{"formula": "Pt3Hg2Bi2", "sg": "Cmcm", "xc": "r2SCAN", "net magnetic moment [μB per atom]": 0.00}